crystal; symmetry; system; functional; result
monoclinic Pd₂CoFe₃; C2/m, #12; -; EAM (force field); incompressibility 165 GPa
rhombohedral AlIn₂TiO₆; R3, #146; (0001)-plane biaxial strain: +1%; PBEsol; calculated band gap Eg 0.00 eV
tetragonal ordered Hg₀.₅Cd₀.₅S₀.₇₅Te₀.₂₅; P4mm, #99; -; r2SCAN; "R(589 nm) 28.67 %; n at 589 nm 2.936; extinction coefficient k at 589 nm 0.986; n at 193 nm 1.667; extinction coefficient k at 193 nm 1.715"
rhombohedral B₂Al₅P₇; R3m, #160; -; PBEsol; volume per atom 17.9 Å³ per atom